Simulation summary

Task: estimate the r2SCAN-D4/SMD//B3LYP-D4 result for Si–O bond cleavage in SiF3-OSi(OH)3 (a cluster model of SiO2) by HF2⁻ in aqueous solution (1 further explicit water, etchant at 1 mol/L, associative path) (remark: this method missed its lab check; with so few waters the separated reactants lie too high, so the etchant seems too reactive).
Answer: Gibbs free energy of the third intermediate (adduct) relative to the separated reactants at 25 °C -47.2 kJ/mol, fourth transition-state free energy with respect to infinitely separated reactants (silicon–oxygen bond cleavage, 25 °C) -32.7 kJ/mol and ΔG_PC relative to isolated reactants (T = 25 °C) -52.2 kJ/mol

Q: What does LC-ωPBE-D3(BJ)/SMD//B3LYP-D4 give for the reaction of Si(NH2)(OH)2-NH2 (Si3N4 cluster model) with two HF in water to break the Si–N bond (3 further explicit waters, etchant at 1 mol/L, its parts already together, associative path) (remark: this method missed its lab check)?
A: The Gibbs free energy of the third intermediate (adduct) relative to the separated reactants at 25 °C is -112.7 kJ/mol, the fourth transition-state free energy with respect to infinitely separated reactants (silicon–nitrogen bond cleavage, 25 °C) is -66.4 kJ/mol and the ΔG_PC relative to isolated reactants (T = 25 °C) is -122.9 kJ/mol.

Q: What does ωB97M-V/SMD//B3LYP-D4 give for the aqueous cleavage of the Si-N bond of Si(NHSiH3)2(NH2)-NHSiH3 (a cluster model of silicon nitride) by HF2⁻ (3 further explicit waters, etchant at 1 mol/L, associative path) (remark: this method missed its lab check)?
A: The Gibbs free energy of the third intermediate (adduct) relative to the separated reactants at 25 °C is 45.0 kJ/mol and the relative Gibbs energy of intermediate 4 (adduct, 25 °C, separated reactants taken as zero) is 10.2 kJ/mol.